With PBEsol, we obtain for triclinic AgMgO$_{3}$SV (space group P1) a conduction-band effective mass of 2.33 mₑ. Calculations on cubic H$_{6}$Rb$_{2}$Si (space group Fm$\bar{3}$m) with r2SCAN yield a conduction-band effective mass of 0.45 mₑ. Calculations on tetragonal As$_{2}$K$_{2}$MgZn (space group P$\bar{4}$m2) with LDA+SOC yield a conduction-band effective mass of 0.08 mₑ. Calculations on GaAl3P2Sb2 (space group Cm) with PBEsol yield a conduction-band effective mass of 0.21 mₑ. With PBEsol, we obtain for tetragonal F$_{5}$MoNa$_{2}$ (space group P4/mmm) (remark: not the ground state) a conduction-band effective mass of 0.62 mₑ. Calculations on TaS2IBr (space group P-1) with r²SCAN+D3(BJ)-ATM yield a conduction-band effective mass of 1.21 mₑ. Calculations on CsK4F5 (space group C2/m) with PBEsol+D3(BJ) yield a conduction-band effective mass of 0.49 mₑ. With mBJ, we obtain for cubic ordered Ge$_{0.125}$Si$_{0.875}$C (space group F$\bar{4}$3m) a conduction-band effective mass of 0.33 mₑ. With HSE06, we obtain for tetragonal Hg$_{4}$MgSe$_{2}$Te$_{3}$ (space group I$\bar{4}$m2) a conduction-band effective mass of 0.04 mₑ. Calculations on NaLiZnTe2 (space group P3m1) with PBEsol yield a conduction-band effective mass of 0.11 mₑ. With r2SCAN, we obtain for trigonal Cd$_{2}$Mg$_{2}$SSe$_{3}$ (space group P3m1) a conduction-band effective mass of 0.18 mₑ. Calculations on rhombohedral CdO$_{6}$Sn$_{2}$Sr (space group R3) with PBEsol+D3(BJ) yield a conduction-band effective mass of 0.24 mₑ. With PBEsol, we obtain for hexagonal Ba$_{2}$Br$_{6}$Sr (space group P$\bar{6}$2m) a conduction-band effective mass of 0.51 mₑ. Calculations on orthorhombic F$_{4}$La$_{4}$SSe$_{3}$ (space group Fmm2) with vdW-DF2 yield a conduction-band effective mass of 0.52 mₑ. With r2SCAN, we obtain for SrCaSi (space group P42/mmc) (remark: doubtful) a conduction-band effective mass of 0.49 mₑ. Calculations on SbTaO4 (space group I41/a) with LDA yield a conduction-band effective mass of 0.82 mₑ. With PBEsol, we obtain for hexagonal CsPZn (space group P6$_{3}$/mmc) a conduction-band effective mass of 0.33 mₑ. Calculations on tetragonal ordered Sc$_{0.5}$In$_{0.5}$N (space group P4/nmm) with HSE06 yield a conduction-band effective mass of 0.35 mₑ. Calculations on rhombohedral BeMg$_{3}$S$_{3}$Se (space group R3m) with PBEsol yield a conduction-band effective mass of 0.25 mₑ. With HSE12, we obtain for tetragonal AlCuSe$_{4}$Si (space group I$\bar{4}$) a conduction-band effective mass of 0.27 mₑ. Calculations on trigonal O$_{6}$SnSrW (space group P312) with HSE06 yield a conduction-band effective mass of 0.73 mₑ. Calculations on hexagonal AuO$_{2}$Rh (space group P6$_{3}$/mmc) with LDA yield a conduction-band effective mass of 0.53 mₑ. With PBEsol, we obtain for orthorhombic Ga$_{2}$NbO$_{8}$Ta (space group Cmmm) a conduction-band effective mass of 0.62 mₑ. Calculations on monoclinic BrIRb (space group C2/m) with N12 yield a conduction-band effective mass of 0.78 mₑ. With HSE06, we obtain for tetragonal Al$_{5}$AsP$_{2}$Sb$_{2}$ (space group I$\bar{4}$m2) a conduction-band effective mass of 0.33 mₑ. With optB88-vdW, we obtain for Pb2AcNaS4 (space group I4/mmm, No. 139) a conduction-band effective mass of 0.18 mₑ. Calculations on cubic HgK$_{2}$Te (space group Fm$\bar{3}$m) with LMBJ yield a conduction-band effective mass of 0.44 mₑ. With PBEsol, we obtain for monoclinic BaCdSb$_{2}$Sr (space group Cm) a conduction-band effective mass of 0.13 mₑ. Calculations on TiS2Br2 (space group C2/m) with r²SCAN+D3(BJ) (remark: doubtful) yield a conduction-band effective mass of 2.55 mₑ. With r²SCAN+SOC, we obtain for monoclinic C$_{2}$F$_{4}$Lu$_{3}$Sc (space group Cm) (remark: doubtful) a conduction-band effective mass of 0.56 mₑ. Calculations on monoclinic HfO$_{7}$Si$_{2}$V (space group C2) with PBEsol yield a conduction-band effective mass of 1.56 mₑ. With LDA, we obtain for tetragonal H$_{2}$Sr$_{2}$Te (space group I4/mmm) a conduction-band effective mass of 0.37 mₑ.